{"formula": "zirconium iron silicide (Zr₃Fe₂Si₃)", "sg": "Cmcm", "xc": "r2SCAN+SOC", "density of states within about 0.4 eV of the Fermi energy [states/eV per atom]": 0.761}
{"formula": "lanthanum copper silicide (La₂CuSi₂)", "sg": "C2/m", "case": "Ga-on-Si substitution (3-fold site), 1 out of 12", "xc": "DFT (r2SCAN)", "density of states within about 0.4 eV of the Fermi energy [states/eV per atom]": 0.602}
{"formula": "TiPd9Al2", "sg": "P4/mmm", "case": "Pt substituting for Pd (site 3 of 4), 1 in 36", "xc": "r2SCAN-L", "density of states within about 0.4 eV of the Fermi energy [states/eV per atom]": 0.622}
{"formula": "Ag-Cu-In compound Ag₃CuIn₈", "sg": "P422", "case": "neutral In monovacancy, 24-atom host supercell", "xc": "BEEF-vdW", "density of states within about 0.4 eV of the Fermi energy [states/eV per atom]": 0.412}
{"formula": "Au-Cu-Sn compound AuCu₇Sn₈", "sg": "P2/m", "case": "neutral Cu monovacancy (site 4 of 5), 32-atom host supercell", "xc": "DFT (r2SCAN)", "density of states within about 0.4 eV of the Fermi energy [states/eV per atom]": 0.326}
{"formula": "TiAl3-type InPd₃", "case": "Re-on-In substitution, 1 out of 8", "xc": "r2SCAN+SOC", "density of states within about 0.4 eV of the Fermi energy [states/eV per atom]": 0.530}
{"formula": "Ca-Rh-In-Sn compound Ca₂Rh₂In₇Sn", "sg": "Cm", "case": "far configuration", "xc": "optB88-vdW", "density of states within about 0.4 eV of the Fermi energy [states/eV per atom]": 0.304}
{"formula": "Zr₃C₂S", "sg": "P6₃/mmc", "case": "neutral antisite S on the C sublattice, 48-atom host supercell", "xc": "hybrid DFT (HSE06)", "density of states within about 0.4 eV of the Fermi energy [states/eV per atom]": 0.253}
{"formula": "cubic PdSe₂", "case": "Re-on-Pd substitution, 1 out of 8", "xc": "HSEsol", "density of states within about 0.4 eV of the Fermi energy [states/eV per atom]": 0.410}
{"formula": "scandium bismuth antimonide (Sc₄BiSb₂)", "sg": "I-42d", "case": "Cd-on-Sb substitution, 1 out of 8", "xc": "DFT (PBEsol)", "density of states within about 0.4 eV of the Fermi energy [states/eV per atom]": 0.958}
{"formula": "iron tungsten boride (FeW₃B₄)", "sg": "Pc", "xc": "DFT (PBEsol)", "density of states within about 0.4 eV of the Fermi energy [states/eV per atom]": 0.480, "spin polarization near EF [%]": -12.36, "maximum local spin moment [Bohr magnetons]": 0.896, "enthalpy of mixing ΔH_mix from the I41/amd end members WB and FeB [meV per atom]": 64.89}
{"formula": "hafnium telluride (Hf₅Te₄)", "sg": "I4/m", "case": "Sr-on-Hf substitution (13-fold site), 1 out of 15", "xc": "DFT (r2SCAN)", "density of states within about 0.4 eV of the Fermi energy [states/eV per atom]": 0.602}
{"formula": "Sc5Ag4Al", "sg": "P4/mmm", "xc": "BEEF-vdW", "density of states within about 0.4 eV of the Fermi energy [states/eV per atom]": 0.994}
{"formula": "Ti4C3Sb", "sg": "P63/mmc", "xc": "hybrid DFT (HSE06)", "density of states within about 0.4 eV of the Fermi energy [states/eV per atom]": 0.302}
{"formula": "IrO3", "sg": "R-3c", "case": "neutral O interstitial, 32-atom cell", "xc": "DFT (r2SCAN)", "density of states within about 0.4 eV of the Fermi energy [states/eV per atom]": 0.528}
{"formula": "Fe-Pt compound FePt₃", "sg": "P6₃/mmc", "case": "neutral Fe monovacancy, 24-atom host supercell", "xc": "vdW-DF2", "density of states within about 0.4 eV of the Fermi energy [states/eV per atom]": 1.088, "spin polarization near EF [%]": -23.34, "M_tot per cell [Bohr magnetons]": 20.69, "maximum local spin moment [Bohr magnetons]": 3.041}
{"formula": "Zr4CuSe4S4", "sg": "F-43m", "xc": "DFT (LDA)", "density of states within about 0.4 eV of the Fermi energy [states/eV per atom]": 0.315}
{"formula": "Ti5Pd", "sg": "P4/mmm", "xc": "r2SCAN+SOC", "density of states within about 0.4 eV of the Fermi energy [states/eV per atom]": 1.195}
{"formula": "Pt-Au-Zn compound PtAu₂Zn", "sg": "P4mm", "xc": "DFT (PBEsol)", "density of states within about 0.4 eV of the Fermi energy [states/eV per atom]": 0.300, "Voigt–Reuss–Hill shear modulus [GPa]": 40.45, "isotropic Young's modulus in the Voigt–Reuss–Hill (VRH) scheme [GPa]": 113.0, "stiffness matrix element C11 [GPa]": 261.1, "stiffness matrix element C12 [GPa]": 130.2, "stiffness matrix element C13 [GPa]": 165.8}
{"formula": "Ti-V-W compound Ti₂V₅W₅", "sg": "P3m1", "case": "neutral Ti monovacancy (14-fold site), 36-atom host supercell", "xc": "DFT (PBEsol)", "density of states within about 0.4 eV of the Fermi energy [states/eV per atom]": 1.186}
{"formula": "Ag7Al3", "sg": "P-1", "case": "Zn substituting for Al (next to 12 Ag), 1 in 9", "xc": "hybrid DFT (HSE06)", "density of states within about 0.4 eV of the Fermi energy [states/eV per atom]": 0.239}
{"formula": "gold indium antimonide (AuInSb)", "sg": "P3m1", "case": "neutral In monovacancy, 27-atom host supercell", "xc": "DFT (r2SCAN)", "density of states within about 0.4 eV of the Fermi energy [states/eV per atom]": 0.484}
{"formula": "Y-Cu compound YCu₄", "sg": "I4/mmm", "case": "Lu-on-Y substitution, x_Lu = 25%", "xc": "DFT (r2SCAN)", "density of states within about 0.4 eV of the Fermi energy [states/eV per atom]": 0.427}
{"formula": "Sc6Sb3AsSe2", "sg": "C2/m", "xc": "DFT (r2SCAN)", "density of states within about 0.4 eV of the Fermi energy [states/eV per atom]": 0.395}
{"formula": "scandium molybdenum nitride (Sc₃MoN₄)", "sg": "P2/c", "case": "neutral Mo monovacancy, 32-atom host supercell", "xc": "DFT (LDA)", "density of states within about 0.4 eV of the Fermi energy [states/eV per atom]": 0.213}
{"formula": "NiAl2O4", "sg": "Fd-3m", "case": "Sn substituting for Al, 1 in 16", "xc": "r2SCAN+rVV10", "remark": "doubtful: the cells may be in different spin or electronic states, so their differences needn't come from the stated change", "density of states within about 0.4 eV of the Fermi energy [states/eV per atom]": 0.217, "maximum local spin moment [Bohr magnetons]": 1.609}
{"formula": "Ta3AsP2", "sg": "P-6m2", "case": "Bi substituting for P, 1 in 8", "xc": "SOGGA", "density of states within about 0.4 eV of the Fermi energy [states/eV per atom]": 0.203}
{"formula": "GaB₃N₂P₂", "sg": "Cm", "case": "neutral P monovacancy (next to 2 B), 32-atom host supercell", "xc": "r2SCAN+rVV10", "density of states within about 0.4 eV of the Fermi energy [states/eV per atom]": 0.142}
{"formula": "Cu₂GeTe₃", "sg": "Cm", "xc": "DFT (PBEsol)", "density of states within about 0.4 eV of the Fermi energy [states/eV per atom]": 0.233}
{"formula": "Ta3NbCr8", "sg": "P-4m2", "xc": "LAK", "density of states within about 0.4 eV of the Fermi energy [states/eV per atom]": 0.892}
{"formula": "barium rhodium oxide (Ba₄RhO)", "sg": "P2/m", "xc": "DFT (r2SCAN)", "density of states within about 0.4 eV of the Fermi energy [states/eV per atom]": 0.594}
{"formula": "Mn-Co-Pt compound Mn₆CoPt", "sg": "P4/mmm", "case": "neutral antisite Pt on the Co sublattice, 32-atom host supercell", "xc": "DFT (PBEsol)", "remark": "doubtful", "density of states within about 0.4 eV of the Fermi energy [states/eV per atom]": 0.818, "spin polarization near EF [%]": -6.67, "M_tot per cell [Bohr magnetons]": 8.556, "maximum local spin moment [Bohr magnetons]": 2.517}